Calculated properties

A neutral Va_S center in SnCdCu2SeS3 (Cm, no. 8) was studied in DFT (r2SCAN), where its change of the net moment by a vacancy equals 0.00 μB.
Within r2SCAN+rVV10, the (111) surface of Sc5Sb2Te2 (Cmce, no. 64) is found to have a surface energy of 1.03 J/m2.
Within DFT (r2SCAN), the (100) surface of Ga4Sr3O9 (P-1, no. 2) is found to have a surface energy of 0.73 J/m2.
Within DFT (r2SCAN), OsRu (P-6m2, no. 187) is found to have a volume of 13.8 Å³/atom.
In2Ba3O5Te (P4/mmm, no. 123) was studied in DFT (r2SCAN), where its formation energy equals -2.29 eV/atom.
The (10-14) surface of MgSnB2O6 (R-3, no. 148) (atoms: as cut) was studied in DFT (r2SCAN), where its semilocal ionisation energy equals 7.69 eV and its semilocal electron affinity equals 2.96 eV.
Within DFT (r2SCAN), PdNiP (P-62m, no. 189) is found to have a density of 8.70 g/cm³, an energy above competing phases of 47 meV/atom, a cohesive energy of 4.51 eV/atom and a states at Fermi level of 0.62 per eV per atom.
Within r2SCAN+rVV10, AlGaO3 (R32, no. 155) is found to have a formation energy of -2.74 eV/atom.